rev-vdW-DF2 gives the reaction CHCHCC* → C2H2* + C2* on Mo(111) (remark: this method missed its lab check) an activation barrier from the adsorbed reactant of 0.55 eV.

RPBE//rev-vdW-DF2 gives SiCl2F(ads) → SiCl2(ads) + F(ads) on Si-terminated NiSi2(111) an activation barrier from the adsorbed reactant of 1.22 eV.